Simulation summary

Q: What does DFT-r2SCAN give for a Zn atom (bonded to 4 O; 3.58 Å from the defect) at an O vacancy (charge +2; the missing O was bonded to 1 In, 1 Ga and 1 Zn; nearest metals Zn at 1.7 Å, In at 2.1 Å, Ga at 2.9 Å, Zn at 3.2 Å and Zn at 3.5 Å) in melt-quenched amorphous InGaZnO$_{4}$ (quench rate 270 K/ps) (remark: not checked against measurements; a learned potential made the glass; includes a lasting rearrangement of the glass; without the cell's charged background, about 0.2 eV higher per unit of positive charge; with the core hole its sign may differ)?
A: The Zn 1s binding energy shift in the initial-state approximation, relative to the Zn mean in the pristine film is 0.38 eV and the ΔE$_{B}$(Zn 1s, initial state) with respect to the same site in the defect-free cell is 0.36 eV.

Task: estimate the DFT-r2SCAN result for a Zn atom (bonded to 4 O; 3.30 Å from the defect) at an O vacancy (charge 0; the missing O was bonded to 2 In and 3 Zn; nearest metals Zn at 2.0 Å, In at 2.0 Å, Zn at 2.1 Å, In at 2.2 Å and Zn at 2.5 Å) in In-Zn-O in the amorphous phase (In:Zn at. ratio 1:2) (remark: not checked against measurements; a learned potential made the glass; it may ionize in a larger cell; with the core hole its sign may differ).
Answer: Zn 1s binding energy shift in the initial-state approximation, relative to the Zn mean in the pristine film -0.25 eV and ΔE$_{B}$(Zn 1s, initial state) with respect to the same site in the defect-free cell 0.08 eV

Task: estimate the DFT-r2SCAN result for a Zn atom (bonded to 4 O; 3.35 Å from the defect) at an O vacancy holding one H (charge +1; as H on metal; the missing O was bonded to 2 In and 1 Zn; nearest metals Zn at 1.8 Å, In at 2.1 Å, Zn at 2.7 Å, In at 2.7 Å and Zn at 2.9 Å) in amorphous In-Zn oxide (In:Zn = 1:3) (remark: not checked against measurements; a learned potential made the glass; includes a lasting rearrangement of the glass; without the cell's charged background, about 0.2 eV higher per unit of positive charge; with the core hole its sign may differ).
Answer: Zn 1s binding energy shift in the initial-state approximation, relative to the Zn mean in the pristine film 0.37 eV and ΔE$_{B}$(Zn 1s, initial state) with respect to the same site in the defect-free cell -0.09 eV

Task: estimate the DFT-r2SCAN result for a Zn atom (bonded to 4 O; 2.56 Å from the defect) at interstitial H (charge +1; as a hydroxyl; nearest metals Zn at 2.6 Å, In at 2.7 Å, In at 2.7 Å, In at 2.9 Å and Zn at 2.9 Å) in amorphous In-Ga-Zn oxide (In:Ga:Zn = 5:1:6) (remark: not checked against measurements; a learned potential made the glass; without the cell's charged background, about 0.2 eV higher per unit of positive charge; with the core hole its sign may differ).
Answer: Zn 1s binding energy shift in the initial-state approximation, relative to the Zn mean in the pristine film -0.09 eV and ΔE$_{B}$(Zn 1s, initial state) with respect to the same site in the defect-free cell 0.20 eV